Simulation summary

| Crystal | Case | Theory | Remark | Minimum segregation energy over all sites, relative to a substitutional site in bulk WSi2 (negative if bound) [eV] |
|---|---|---|---|---|
| S substituting for Si at the (112)[1-10] symmetric tilt grain boundary in C11b WSi2 | one solute atom per 0.82 nm² | PBEsol | not checked against measurements; the solute relaxes over 1 Å off that site | -1.92 |